First-principles data

compound	space group	theory	result
Li2MnF4	Imma	r2SCAN+U	calculated minimum direct energy gap 4.50 eV
ordered ZrI1.25Br0.75	Pm	HSEsol	calculated minimum direct energy gap 0.88 eV; crystallographic density Dx 5.67 g/cm³; signed distance to the hull of all other phases (positive above) 26 meV/atom
TlAl4As5	I-4	HSE06	calculated minimum direct energy gap 2.00 eV
KBePO4 (potassium beryllium phosphate)	R3	r²SCAN	calculated minimum direct energy gap 6.13 eV
AgSH (silver hydrosulfide)	Aem2	HSE06	calculated minimum direct energy gap 3.24 eV
Ra2MgS3	Pnma	r2SCANh	calculated minimum direct energy gap 3.49 eV; calculated fundamental gap including spin–orbit effects 3.44 eV; crystallographic density Dx 5.34 g/cm³; signed distance to the hull of all other phases (positive above) -5 meV/atom
SrBiSe2F	P4/nmm	HSE06+D3	calculated minimum direct energy gap 0.91 eV; crystallographic density Dx 6.55 g/cm³; signed distance to the hull of all other phases (positive above) 11 meV/atom
KHPOF5	P21	HSE06	calculated minimum direct energy gap 8.02 eV
CaZnF4	I41/a	HSE06	calculated minimum direct energy gap 7.75 eV
NaHgO	P4/nmm	HSE06	calculated minimum direct energy gap 2.81 eV; crystallographic density Dx 5.94 g/cm³; signed distance to the hull of all other phases (positive above) 82 meV/atom
K2NaAlH5	C2/m	HSE06	calculated minimum direct energy gap 0.74 eV
Cs2PtAs2	Cmcm	HSEsol	calculated minimum direct energy gap 1.71 eV; calculated fundamental gap including spin–orbit effects 1.48 eV; crystallographic density Dx 6.14 g/cm³; signed distance to the hull of all other phases (positive above) -50 meV/atom
K2SbCl6	P-1	HSE06	calculated minimum direct energy gap 0.88 eV
CeBr3	P63/m	r2SCAN+U	calculated minimum direct energy gap 1.96 eV
HSI	P21	r2SCAN+D4	calculated minimum direct energy gap 2.12 eV
Ra2YBiO6	Fm-3m	r2SCANh	calculated minimum direct energy gap 3.56 eV; crystallographic density Dx 8.66 g/cm³; signed distance to the hull of all other phases (positive above) -124 meV/atom
NaFeO2	I-4m2	r2SCAN+U	calculated minimum direct energy gap 2.91 eV
Ca2Fe(CN)6	P-31m	r²SCAN	calculated minimum direct energy gap 4.65 eV
CaMn2Bi2	P-3m1	r²SCAN	calculated minimum direct energy gap 0.94 eV
BeH(BH4)	C2	HSE06	calculated minimum direct energy gap 7.03 eV
CsCa2Cl5	I4/mcm	HSE06	calculated minimum direct energy gap 6.46 eV
trigonal lithium hexafluorozirconate	-	r2SCAN0	calculated minimum direct energy gap 10.54 eV; crystallographic density Dx 3.76 g/cm³; signed distance to the hull of all other phases (positive above) -6 meV/atom
MgTlBi	Pnma	r2SCANh	calculated minimum direct energy gap 0.49 eV; crystallographic density Dx 8.11 g/cm³
MgB2Se4	I-4	r2SCAN+rVV10	calculated minimum direct energy gap 2.95 eV